## namansilite (NaMnSi2O6)
HSE results
E_form: -2.54 eV per atom

## Ga3Rh(NO2)4(NO3)16 (P1, #1)
r²SCAN+rVV10 results
E_form: -0.43 eV per atom

## Pb24CuSn7Te32 (R3m, #160)
r²SCAN+rVV10 results
E_form: -0.41 eV per atom

## In10Si2O19 (Cmc21, #36)
HSE results
E_form: -1.73 eV per atom

## SbO(AsO4) (P212121, #19)
r²SCAN results
E_form: -1.37 eV per atom

## NaCaMnO4 (Pnma, #62)
r²SCAN+U results
E_form: -2.22 eV per atom

## Ca2CoSbO6 (P21/c)
r²SCAN+U results
E_form: -2.30 eV per atom

## Sr3Ge2B6O16 (P-1)
r²SCAN results
E_form: -2.69 eV per atom

## ZrGe2 (Fddd, #70)
r²SCAN results
E_form: -0.54 eV per atom

## Ca6Mg2Cd (P42/mnm, #136)
r²SCAN+rVV10 results
E_form: -0.12 eV per atom

## Dy4Te3S4 (C2/m)
r²SCAN results
E_form: -1.99 eV per atom

## Ag2ZnSnSe3S (Cm, #8)
r²SCAN+rVV10 results
E_form: -0.41 eV per atom